DFT results

We ran vdW-DF2 on KBrCl2 (R-3m, #166) and found that its ΔH_f is -1.28 eV atom⁻¹.
We ran vdW-DF3-opt1 on IrCuGaAl (Cmme, #67) (remark: doubtful: it includes the strain energy of another functional's geometry) and found that its ΔH_f is -0.51 eV atom⁻¹.
We ran PET-OMat-S (machine-learned potential) on Ta8MnMo (P-1) and found that its ΔH_f is -0.07 eV atom⁻¹.
We ran DFT-PBEsol on Rb2Pt3Te4 (Fmmm, #69) and found that its ΔH_f is -0.56 eV atom⁻¹.
We ran r2SCAN+D3(BJ) on CdZn2Se3 (P31m, #157) and found that its ΔH_f is -0.78 eV atom⁻¹.
We ran DFT-HSE06 on Hf3TiSe5Te3 (P3m1) (remark: doubtful: it includes the strain energy of another functional's geometry) and found that its ΔH_f is -1.26 eV atom⁻¹.
When MgScZnGa (Pmmm, #47) is calculated with r2SCAN+SOC, the ΔH_f is -0.40 eV atom⁻¹.
When TiPtZn (P4/nmm, #129) is calculated with N12, the ΔH_f is -0.50 eV atom⁻¹.
We ran SevenNet-l3i5 (machine-learned potential) on MgPt2In (I4/mmm, #139) and found that its ΔH_f is -0.71 eV atom⁻¹.
When ZrPSe (Immm, #71) is calculated with DFT (LDA), the ΔH_f is -1.28 eV atom⁻¹.
When HfNi2P2 (P-3m1, #164) is calculated with WC, the ΔH_f is -0.92 eV atom⁻¹.
We ran DFT-r2SCAN on Mg3Sc4Ir (P4/mmm) and found that its ΔH_f is -0.33 eV atom⁻¹.
We ran DFT-HSE06 on cubic CsO4Cl (F-43m, #216) and found that its ΔH_f is -0.70 eV atom⁻¹. In the lab, CsO4Cl (Pnma) shows a formation enthalpy of -443.1 kJ/mol (298 K).
We ran DFT-PBEsol on Al2NP (R3m, #160) and found that its ΔH_f is -0.70 eV atom⁻¹.
When NaYLuF7 (Amm2, #38) is calculated with DFT-r2SCAN, the ΔH_f is -4.06 eV atom⁻¹.
We ran OFR2 on BaCdPt2Ga (I-4m2, #119) and found that its ΔH_f is -0.65 eV atom⁻¹.
We ran DFT-r2SCAN on GaAl2Bi3 (Imm2, #44) and found that its ΔH_f is -0.01 eV atom⁻¹.
When ordered In0.5Ga2.5BN4 (R3m, #160) is calculated with r2SCAN+SOC, the ΔH_f is -0.40 eV atom⁻¹.
We ran RPA@r2SCAN on K2AuH5 (I4mm, #107) and found that its ΔH_f is -0.12 eV atom⁻¹.
We ran SevenNet-0 (machine-learned potential) on LiAuAs2 (C2/m) and found that its ΔH_f is -0.22 eV atom⁻¹.
We ran DFT-PBEsol on AgCuAl (Ama2, #40) and found that its ΔH_f is -0.13 eV atom⁻¹.
We ran DFT-PBEsol on Sr2LaSi6 (P6/mmm, #191) and found that its ΔH_f is -0.48 eV atom⁻¹.
We ran WC on ScTaAu8 (P4/m, #83) and found that its ΔH_f is -0.34 eV atom⁻¹.
We ran DFT-PBEsol on Zn5SnSi (P4/mmm, #123) and found that its ΔH_f is 0.16 eV atom⁻¹.